Simulation summary

We ran PBEsol on TiRuCN (space group P4/mmm) and found that its mean density of states in a window of roughly ±0.2 eV centred on EF is 0.850 states/eV per atom, its Fermi velocity averaged over the Fermi surface is 3.372 10⁵ m/s, its spin polarization P close to the Fermi level is -5.62 %, its Voigt–Reuss–Hill shear modulus is 112.3 GPa, its modulus of elasticity (Hill average) is 299.9 GPa and its elastic stiffness coefficient c11 is 359.1 GPa. When LiAg2Ge (space group Fm-3m) is calculated with AM05, the mean density of states in a window of roughly ±0.2 eV centred on EF is 0.241 states/eV per atom and the Fermi velocity averaged over the Fermi surface is 10.46 10⁵ m/s. We ran LDA (VWN) on rock-salt YS (space group Fm-3m) and found that its mean density of states in a window of roughly ±0.2 eV centred on EF is 0.439 states/eV per atom and its Fermi velocity averaged over the Fermi surface is 9.014 10⁵ m/s. We ran PBEsol on rock-salt ScAs (space group Fm-3m) (+2% biaxial strain in the (001) plane) and found that its mean density of states in a window of roughly ±0.2 eV centred on EF is 0.139 states/eV per atom, its Drude plasma energy ħω_p averaged over directions is 2.970 eV, its in-plane Drude plasma frequency is 2.916 eV, its ħω_p,c is 3.075 eV, its direction-averaged ρλ is 40.32 10⁻¹⁶ Ω m² and its (ρλ)_ab is 41.60 10⁻¹⁶ Ω m². When LaCo2B2 (space group I4/mmm) is calculated with PBEsol, the mean density of states in a window of roughly ±0.2 eV centred on EF is 0.432 states/eV per atom, the Drude plasma energy ħω_p averaged over directions is 3.922 eV, the in-plane Drude plasma frequency is 3.582 eV, the ħω_p,c is 4.526 eV, the direction-averaged ρλ is 13.76 10⁻¹⁶ Ω m² and the (ρλ)_ab is 15.97 10⁻¹⁶ Ω m². We ran r2SCAN on TaVN2 (space group P-6m2) and found that its mean density of states in a window of roughly ±0.2 eV centred on EF is 0.259 states/eV per atom, its Fermi velocity averaged over the Fermi surface is 3.032 10⁵ m/s, its Voigt–Reuss–Hill shear modulus is 215.3 GPa, its modulus of elasticity (Hill average) is 533.9 GPa, its elastic stiffness coefficient c11 is 635.9 GPa and its elastic stiffness coefficient c12 is 199.9 GPa. We ran r2SCAN on TiNi2B (space group Fm-3m) and found that its mean density of states in a window of roughly ±0.2 eV centred on EF is 0.680 states/eV per atom and its Fermi velocity averaged over the Fermi surface is 2.712 10⁵ m/s. When RbO2 (space group I4/mmm) is calculated with revPBE, the mean density of states in a window of roughly ±0.2 eV centred on EF is 1.890 states/eV per atom and the Fermi velocity averaged over the Fermi surface is 1.034 10⁵ m/s. We ran PBE on 3C-Ag (at 10 GPa) and found that its mean density of states in a window of roughly ±0.2 eV centred on EF is 0.248 states/eV per atom and its Fermi velocity averaged over the Fermi surface is 14.68 10⁵ m/s. When NbC (space group P-6m2) (on the lattice of MoC) is calculated with vdW-DF-C09, the mean density of states in a window of roughly ±0.2 eV centred on EF is 0.679 states/eV per atom and the Fermi velocity averaged over the Fermi surface is 4.346 10⁵ m/s. When ScH2 (space group Fm-3m) (on the lattice of TiH2) is calculated with PBEsol, the mean density of states in a window of roughly ±0.2 eV centred on EF is 0.189 states/eV per atom and the Fermi velocity averaged over the Fermi surface is 6.541 10⁵ m/s. We ran r2SCAN on CuWMoAl (space group F-43m) and found that its mean density of states in a window of roughly ±0.2 eV centred on EF is 0.488 states/eV per atom, its Fermi velocity averaged over the Fermi surface is 5.606 10⁵ m/s, its Voigt–Reuss–Hill shear modulus is 52.56 GPa, its modulus of elasticity (Hill average) is 145.3 GPa, its elastic stiffness coefficient c11 is 228.7 GPa and its elastic stiffness coefficient c12 is 194.6 GPa. We ran rVV10 on cubic Laves phase SrIr2 (-1.5% biaxial strain in the (001) plane) and found that its mean density of states in a window of roughly ±0.2 eV centred on EF is 0.987 states/eV per atom. We ran PBE on fluorite-type CoSi2 and found that its mean density of states in a window of roughly ±0.2 eV centred on EF is 0.350 states/eV per atom and its Fermi velocity averaged over the Fermi surface is 7.348 10⁵ m/s. We ran r2SCAN on ε-HfH2 and found that its mean density of states in a window of roughly ±0.2 eV centred on EF is 0.168 states/eV per atom, its Fermi velocity averaged over the Fermi surface is 5.119 10⁵ m/s, its Drude plasma energy ħω_p averaged over directions is 4.068 eV, its in-plane Drude plasma frequency is 4.045 eV, its ħω_p,c is 4.113 eV and its direction-averaged ρλ is 19.02 10⁻¹⁶ Ω m². When B1 LaTe is calculated with r2SCAN, the mean density of states in a window of roughly ±0.2 eV centred on EF is 0.694 states/eV per atom and the Fermi velocity averaged over the Fermi surface is 6.479 10⁵ m/s. We ran AM05 on B2 YAu and found that its mean density of states in a window of roughly ±0.2 eV centred on EF is 0.599 states/eV per atom, its Fermi velocity averaged over the Fermi surface is 6.165 10⁵ m/s, its Drude plasma energy ħω_p averaged over directions is 5.436 eV and its direction-averaged ρλ is 11.67 10⁻¹⁶ Ω m². When YTiSn (space group P4/nmm) is calculated with PBEsol (remark: doubtful: the average over energy may be far from the value at the Fermi level itself, and can even change the other way), the mean density of states in a window of roughly ±0.2 eV centred on EF is 1.099 states/eV per atom. When Hf2Au (space group I4/mmm) (+2.4% biaxial strain in the (001) plane) is calculated with r2SCAN, the mean density of states in a window of roughly ±0.2 eV centred on EF is 0.398 states/eV per atom, the Fermi velocity averaged over the Fermi surface is 4.461 10⁵ m/s, the Drude plasma energy ħω_p averaged over directions is 3.573 eV, the in-plane Drude plasma frequency is 3.854 eV, the ħω_p,c is 2.930 eV and the direction-averaged ρλ is 22.96 10⁻¹⁶ Ω m². We ran LDA on NiAs-type IrSn (+1.6% biaxial strain in the (0001) plane, other dimensions held) and found that its mean density of states in a window of roughly ±0.2 eV centred on EF is 0.435 states/eV per atom and its Fermi velocity averaged over the Fermi surface is 7.224 10⁵ m/s. We ran PBEsol on sederholmite (NiSe) and found that its mean density of states in a window of roughly ±0.2 eV centred on EF is 0.619 states/eV per atom, its Voigt–Reuss–Hill shear modulus is 30.17 GPa, its modulus of elasticity (Hill average) is 84.37 GPa, its elastic stiffness coefficient c11 is 188.7 GPa, its elastic stiffness coefficient c12 is 130.6 GPa and its elastic stiffness coefficient c13 is 100.6 GPa. We ran PBE on WMoN2 (space group P3m1) and found that its mean density of states in a window of roughly ±0.2 eV centred on EF is 0.659 states/eV per atom and its Fermi velocity averaged over the Fermi surface is 3.623 10⁵ m/s. When B2 WMo is calculated with PBEsol+SOC, the mean density of states in a window of roughly ±0.2 eV centred on EF is 0.511 states/eV per atom and the Fermi velocity averaged over the Fermi surface is 6.300 10⁵ m/s. When ZrMo (space group Pm-3m) is calculated with PBEsol, the mean density of states in a window of roughly ±0.2 eV centred on EF is 1.659 states/eV per atom, the Fermi velocity averaged over the Fermi surface is 4.656 10⁵ m/s, the Drude plasma energy ħω_p averaged over directions is 8.666 eV and the direction-averaged ρλ is 3.896 10⁻¹⁶ Ω m². We ran PBEsol on TaTiRu2 (space group P4/mmm) and found that its mean density of states in a window of roughly ±0.2 eV centred on EF is 0.776 states/eV per atom, its Fermi velocity averaged over the Fermi surface is 3.386 10⁵ m/s, its Voigt–Reuss–Hill shear modulus is 87.29 GPa, its modulus of elasticity (Hill average) is 234.8 GPa, its elastic stiffness coefficient c11 is 384.1 GPa and its elastic stiffness coefficient c12 is 150.1 GPa. We ran PBEsol on TiIn2 (space group I4/mmm) (remark: doubtful) and found that its mean density of states in a window of roughly ±0.2 eV centred on EF is 0.504 states/eV per atom. When TiB2 (space group P6/mmm) (on the lattice of MgB2) is calculated with PBEsol, the mean density of states in a window of roughly ±0.2 eV centred on EF is 0.138 states/eV per atom. When inverse perovskite La3InN is calculated with PBE, the mean density of states in a window of roughly ±0.2 eV centred on EF is 0.498 states/eV per atom. We ran r2SCAN on kotulskite (PdTe) (space group P63/mmc) and found that its mean density of states in a window of roughly ±0.2 eV centred on EF is 0.471 states/eV per atom and its Fermi velocity averaged over the Fermi surface is 5.934 10⁵ m/s. When γ-Cu3Sn (space group Fm-3m) is calculated with LDA, the mean density of states in a window of roughly ±0.2 eV centred on EF is 0.213 states/eV per atom and the Fermi velocity averaged over the Fermi surface is 12.35 10⁵ m/s. When TaC (space group P-62m) (on the lattice of TaN) is calculated with MS2, the mean density of states in a window of roughly ±0.2 eV centred on EF is 0.630 states/eV per atom. We ran LDA on MoSi2-type Ti2Pd and found that its mean density of states in a window of roughly ±0.2 eV centred on EF is 0.614 states/eV per atom and its Fermi velocity averaged over the Fermi surface is 4.150 10⁵ m/s.